Simulation summary

We ran r²SCAN on Li<sub>2</sub>PtSi (F-43m) and found that its resistivity ρ at 300 K is 10.1 micro-ohm cm. We ran phonons alone in PBEsol, at 300 K on LiZr2GaAl4 (P4/mmm) and found that its electronic mean free path ℓ at T = 300 K is 21.1 nm. We ran r²SCAN on Ba2HoNbO6 (Fm-3m) and found that its heat of formation is -3.42 eV per atom. When La<sub>7</sub>Cu (P-6m2) is calculated with r²SCAN, the heat of formation is 0.01 eV per atom.